DFT results

monoclinic As2Te3 (4 0 -1) / r2SCAN+D4 / surface energy γ 0.24 J m-2
GaFe8 (2 1 0) in I4/mmm / r2SCAN meta-GGA / surface energy γ 2.32 J m-2